Simulation summary

crystal  space group  system  method  result
orthorhombic TiNF (titanium nitride fluoride)  Pmmn  -  HSE06  calculated E_gap 1.71 eV
monoclinic Ba5Bi6O18  C2/m  -  r2SCAN  polarization-dependent reflectance difference (633 nm) 1 points; mean imaginary relative permittivity ε″ due to interband transitions in the 800–2500 nm range 3.9; average 700–1350 nm optical absorption per particle volume for a small spherical nanoparticle in water 37.2 μm² per μm³; average 400–700 nm optical absorption per particle volume for a small spherical nanoparticle in water 8.7 μm² per μm³
rhombohedral LiVS2 (lithium vanadium disulfide)  R-3m  -  r2SCAN+rVV10 with independent particles and HSE06's gap  ion-clamped dielectric constant within the independent-particle approximation (IPA) 10.06; α at λ = 589 nm 40.57 per μm
orthorhombic TaOsP  Pnma  (111) slab  r2SCAN  surface energy σ 2.16 J m-2
Ta3W4GeSi13  I4mm  -  r2SCAN+rVV10  elastic shear modulus 185 GPa; Young modulus 432 GPa
orthorhombic Nb5TcNi2B6  Amm2  -  r2SCAN  V/N 10.9 Å³/atom
hexagonal Bi2SnS4  P63mc  wavelength: 940, thickness: 800, diameter: 10, bias: 2.8, gap: HSE06, bands: hse06  AMSET (on HSE06's bands)  electron mobility (μ_e) in the PD 76.0 cm² V⁻¹ s⁻¹; μ_p in the photodiode 19.5 cm² V⁻¹ s⁻¹
HfSeS  R3m  -  HSE06+D3  calculated E_gap 1.07 eV